Computed values

With HSE06, we obtain for MgBe3Se4 (P-43m) (+3% biaxial strain in the (001) plane, other dimensions held) a mean distance to the nearest neighbour of 2.340 Å, a shortest distance from Be to its first shell of neighbours of 2.311 Å and a longest distance from Be to its first shell of neighbours of 2.321 Å.
With r2SCAN, we obtain for Ag3PS4 (silver tetrathiophosphate) (Pmn21) (-3.6% uniaxial strain along [010], other dimensions held) a mean distance to the nearest neighbour of 2.210 Å, a shortest distance from S to its first shell of neighbours of 2.033 Å and a longest distance from S to its first shell of neighbours of 2.054 Å.
Calculations on Pt2TiS2Se4 (Cm) (+1.5% shear strain between [100] and [010]) with HSE06+D3 yield a mean distance to the nearest neighbour of 2.418 Å, a shortest distance from S to its first shell of neighbours of 2.315 Å and a longest distance from S to its first shell of neighbours of 2.465 Å.
Calculations on Ru3AgCu4 (Cm) (on the lattice of Co3AgCu4) with r2SCAN yield a mean distance to the nearest neighbour of 2.483 Å and a mean distance from the Ru site to its 12 nearest neighbours of 2.575 Å.
Calculations on In4GaN4Sb (R3m) (on the lattice of In4AlN4Sb) with r²SCAN+rVV10 yield a mean distance to the nearest neighbour of 2.154 Å and a mean distance from the Ga site to its 4 nearest neighbours of 2.002 Å.
Calculations on ZnV3N2 (P63/mmc) (on the lattice of Ti3ZnN2) with r2SCAN yield a mean distance to the nearest neighbour of 2.180 Å and a mean distance from the V site to its first shell of neighbours of 2.078 Å.
Calculations on BiAlS (Cmc21) (-3% biaxial strain in the (001) plane, other dimensions held) with r2SCAN yield a mean distance to the nearest neighbour of 2.408 Å, a shortest distance from Al to its first shell of neighbours of 2.252 Å and a longest distance from Al to its first shell of neighbours of 2.345 Å.
Calculations on ZnBa2SeO6 (Fm-3m) (+2.4% uniaxial strain along [001], other dimensions held) with r2SCAN yield a mean distance to the nearest neighbour of 2.072 Å, a shortest distance from O to its first shell of neighbours of 1.836 Å and a longest distance from O to its first shell of neighbours of 1.854 Å.